{"formula": "SrHg₂In₂", "sg": "I4/mmm", "xc": "r2SCAN meta-GGA", "EFG Vzz (Sr) [×10²¹ V/m²]": 2.55, "asymmetry parameter η of the Sr EFG tensor": 0.00, "abs(CQ) for Sr [MHz]": 18.8, "highest pure quadrupole resonance frequency of strontium [MHz]": 3.13, "EFG Vzz (In) [×10²¹ V/m²]": -6.43, "asymmetry parameter η of the In EFG tensor": 0.00}
{"formula": "Sm₃TiSb₅", "sg": "P6₃/mcm", "xc": "r2SCAN+rVV10", "EFG Vzz (Ti) [×10²¹ V/m²]": -4.26, "asymmetry parameter η of the Ti EFG tensor": 0.00, "abs(CQ) for Ti [MHz]": 25.4, "highest pure quadrupole resonance frequency of titanium [MHz]": 5.45}
{"formula": "Th₂PuSe₃", "sg": "P-3m1", "xc": "r2SCAN+rVV10", "EFG Vzz (Th) [×10²¹ V/m²]": -0.74, "asymmetry parameter η of the Th EFG tensor": 0.84, "abs(CQ) for Th [MHz]": 55.8, "highest pure quadrupole resonance frequency of thorium [MHz]": 15.2}
{"formula": "Ti₅Ta", "sg": "Cm", "xc": "r2SCAN meta-GGA", "EFG Vzz (Ta) [×10²¹ V/m²]": 13.0, "asymmetry parameter η of the Ta EFG tensor": 0.52, "abs(CQ) for Ta [MHz]": 997, "highest pure quadrupole resonance frequency of tantalum [MHz]": 208}
{"formula": "La₅Sb₂NSe", "sg": "P4/mmm", "xc": "r2SCAN+rVV10", "EFG Vzz (Sb) [×10²¹ V/m²]": -0.39, "asymmetry parameter η of the Sb EFG tensor": 0.00, "abs(CQ) for Sb [MHz]": 5.15, "highest pure quadrupole resonance frequency of antimony [MHz]": 1.55, "EFG Vzz (N) [×10²¹ V/m²]": 6.06, "asymmetry parameter η of the N EFG tensor": 0.00}
{"formula": "YNi₃B", "sg": "Imma", "xc": "r2SCAN meta-GGA", "EFG Vzz (Y) [×10²¹ V/m²]": 1.05, "asymmetry parameter η of the Y EFG tensor": 0.61, "EFG Vzz (B) [×10²¹ V/m²]": -0.83, "asymmetry parameter η of the B EFG tensor": 0.37, "abs(CQ) for B [MHz]": 0.812, "highest pure quadrupole resonance frequency of boron [MHz]": 0.415}
{"formula": "KLiScCl₅", "sg": "C2/c", "xc": "r2SCAN+rVV10", "EFG Vzz (K) [×10²¹ V/m²]": 2.11, "asymmetry parameter η of the K EFG tensor": 0.59, "abs(CQ) for K [MHz]": 3.08, "highest pure quadrupole resonance frequency of potassium [MHz]": 1.62, "EFG Vzz (Li) [×10²¹ V/m²]": 0.038, "asymmetry parameter η of the Li EFG tensor": 0.55}
{"formula": "La2NiScS5", "sg": "Cmc21", "xc": "r2SCAN meta-GGA", "EFG Vzz (Ni) [×10²¹ V/m²]": 15.0, "asymmetry parameter η of the Ni EFG tensor": 0.31, "abs(CQ) for Ni [MHz]": 58.9, "highest pure quadrupole resonance frequency of nickel [MHz]": 29.9, "EFG Vzz (Sc) [×10²¹ V/m²]": -2.54, "asymmetry parameter η of the Sc EFG tensor": 0.74}
{"formula": "Fe₂Ge", "sg": "I4/mmm", "xc": "r2SCAN meta-GGA", "EFG Vzz (Fe) [×10²¹ V/m²]": -3.17, "asymmetry parameter η of the Fe EFG tensor": 0.00, "EFG Vzz (Ge) [×10²¹ V/m²]": -6.44, "asymmetry parameter η of the Ge EFG tensor": 0.00, "abs(CQ) for Ge [MHz]": 30.5, "highest pure quadrupole resonance frequency of germanium [MHz]": 5.09}
{"formula": "CuTaF6", "sg": "I4/m", "xc": "r2SCAN meta-GGA", "EFG Vzz (Cu) [×10²¹ V/m²]": 0.057, "asymmetry parameter η of the Cu EFG tensor": 0.09, "abs(CQ) for Cu [MHz]": 0.305, "highest pure quadrupole resonance frequency of copper [MHz]": 0.153, "EFG Vzz (Ta) [×10²¹ V/m²]": 0.64, "asymmetry parameter η of the Ta EFG tensor": 0.04}
{"formula": "YAgTe2", "sg": "Amm2", "xc": "r2SCAN+rVV10", "EFG Vzz (Ag) [×10²¹ V/m²]": -1.65, "asymmetry parameter η of the Ag EFG tensor": 0.66, "EFG Vzz (Y) [×10²¹ V/m²]": -4.54, "asymmetry parameter η of the Y EFG tensor": 0.63}
{"formula": "CaOs₂O₆", "sg": "P-31m", "xc": "r2SCAN meta-GGA", "EFG Vzz (Ca) [×10²¹ V/m²]": -0.072, "asymmetry parameter η of the Ca EFG tensor": 0.00, "abs(CQ) for Ca [MHz]": 0.071, "highest pure quadrupole resonance frequency of calcium [MHz]": 0.015, "EFG Vzz (O) [×10²¹ V/m²]": 4.52, "asymmetry parameter η of the O EFG tensor": 0.92}